Computed values

- amorphous HfO2 with 6.7 OH per nm², reaction O-H* + Hf(NEtMe)4 → O-Hf(NEtMe)3* + HNEtMe (Hf(NEtMe)4 = tetrakis(ethylmethylamido)hafnium) at a full inhibitor layer of ethanol (bound by EtOH + OH* → C2H5O* + H2O; 5.9 per nm²), 1.19 nm² cell: HSE06-D3(BJ)//r²SCAN+rVV10 (remark: not checked against measurements; a lower path may exist; crowded by its periodic images; from a constrained structure, not a true saddle; one patch of a glass that a learned potential made) activation barrier (from the adsorbed state) 5.57 eV